MnVO4 [Cmcm], (112) surface; r²SCAN; surface energy 0.52 J/m2
HgAl2Te4 [I-4], (100) surface; r²SCAN; surface energy 0.36 J/m2
tetragonal InTe, (310) slab; r²SCAN+rVV10; surface energy 0.35 J/m2
PrCu₂Sn₂ [I4/mmm, No. 139], (105) slab; r²SCAN+rVV10; surface energy 1.04 J/m2